DFT results

Q: What does DFT (LDA) give for polar orthorhombic (Pca21) ZrO2 with Y on 6.25% of the cation sites and compensating vacancies on 1.56% of the O sites, with the dopants filling adjacent cation planes in turn, normal to the polar phase's b axis (stress-free, Zr30Y2O63 cell) (remark: not checked against measurements)?
A: The theoretical band gap Eg (counting any defect levels) is 3.34 eV.

Q: What does r2SCAN with semicore states give for an O atom (bonded to 2 In and 2 Ga at 1.83 to 2.46 Å) in amorphous InGaZnO4 of low density (5.53 g/cm³) (defect-free, quenched sample 2) (remark: such values missed their lab check; a learned potential made the glass)?
A: The ¹⁷O NMR quadrupolar coupling parameter C_Q is 3.58 MHz.

Q: What does B2GP-PLYP-D3(BJ)//ωB97X-D3(BJ) give for gaseous Sb(SiH3)2⁺ (singlet, cation of: bis(silyl)antimony)?
A: The singlet–triplet electronic energy gap (ET − ES) is 0.18 eV.

Task: estimate the r2SCAN+rVV10 result for alpha-Al2O3 (0001) bearing 15.3 bridging OH per nm², with 5.1 OH per nm² replaced by F (1.37 nm² cell).
Answer: Ev of the slab's upper half relative to E_vac -6.87 eV and E_LUMO − E_vac for the upper half of the slab -0.51 eV

Q: What does B2GP-PLYP-D3(BJ)//ωB97X-D3(BJ) give for the gas-phase dissociative ionization e⁻ + Al(vinyl)Cl → Al(vinyl) + Cl⁺ + 2 e⁻ (remark: not checked against measurements)?
A: The thermochemical onset at 0 K is 16.47 eV.

Q: What does r2SCAN+rVV10 give for atomic Cl adsorbed on hydroxylated bixbyite Y2O3(111), with 3.1 bridging OH per nm² (coverage 0.52 per nm²) (remark: the gap nearly closes, so it's sensitive to the cell and method)?
A: The net Bader charge of the adsorbate is -0.83 e, the change in vacuum level on adsorption is 0.34 eV and the absolute Hirshfeld spin moment of the adsorbate is 0.00 μ_B.

Task: estimate the harmonic transition-state theory on RPBE//rev-vdW-DF2 result for the reaction Ru(acac)* + H* → Ru* + Hacac* on Ru(10-11) (Hacac: acetylacetone (enol), acac: acetylacetonate) (remark: close to its periodic image, so may depend on the cell's size; the saddle is only one stage's, and another may be higher; DFT didn't follow the whole path).
Answer: log10 k_fwd (s⁻¹ per site, unit coverages) at 200 °C -4.8, log10 k_fwd (s⁻¹ per site, unit coverages) at 300 °C -1.6, log10 k_fwd (s⁻¹ per site, unit coverages) at 400 °C 0.6 and log10 of the reverse rate coefficient in s⁻¹ per surface site at 300 °C, for unit coverages of the reacting species 5.5

Task: estimate the a collision-limit estimate on PBE0-D3(BJ) with Lindemann falloff result for the gas-phase reaction WO2I → WO2 + I (remark: not checked against measurements).
Answer: log k upper limit (base 10, k in s⁻¹) at 300 °C and 100 Pa N2 -17.8

Q: What does ωB97M-V/SMD//B3LYP-D4 with no outer waters give for the water-solvated anion CH3O3S⁻ (singlet; ligand, in any protonation state: methanesulfonate)?
A: The E(HOMO) is -9.793 eV, the E(LUMO) (may correspond to a diffuse state) is 1.113 eV, the Gibbs energy of solvation in a continuum solvent is -288.1 kJ/mol and the electric dipole moment μ (centre-of-mass origin) is 5.96 D.

Task: estimate the B2GP-PLYP-D3(BJ)//ωB97X-D3(BJ) result for the removal of one bromine atom from an isolated PBr3 molecule to leave PBr2 (remark: not checked against measurements).
Answer: D_0 2.52 eV

Q: What does PBE0-D3(BJ)/SMD//B3LYP-D4 with no outer waters give for the displacement of one H2O from [Ni(H2O)6]²⁺(aq) by C4H4O4²⁻(aq) to form [Ni(C4H4O4)(H2O)5](aq) (ligand, in any protonation state: succinate) (remark: the same calculation in ωB97M-V/SMD missed its lab check; the method's mean absolute error on like measurements is 8.8 log units)?
A: The log10 of the association constant at 25 °C is 14.2.

Q: What does optB88-vdW//rev-vdW-DF2 give for the reaction Ta(N(CH3)2)2(NH3)* → Ta(N(CH3)2)2(NH2)* + H* on N-terminated ε-TaN(10-11) (remark: the same calculation in rev-vdW-DF2 missed its lab check)?
A: The activation barrier relative to the adsorbed reactant is 0.70 eV.